When HfVO4 (space group P2/c) is calculated with r2SCAN+U, Reuss's bound at 300 K, the bulk modulus at room temperature (Reuss average, r2SCAN+U) is 231.6 GPa.

We ran r2SCAN+U, Reuss's bound at 300 K on manganese orthosilicate (space group Pnma, no. 62) and found that its bulk modulus at room temperature (Reuss average, r2SCAN+U) is 121.2 GPa. When it is measured, the bulk modulus is 128.9 GPa (300 K, adiabatic, isotropic average).

When CuMnVO4 (space group Cmcm, no. 63) is calculated with r2SCAN+U+rVV10, Reuss's bound at 300 K, the bulk modulus at room temperature (Reuss average, r2SCAN+U) is 119.9 GPa.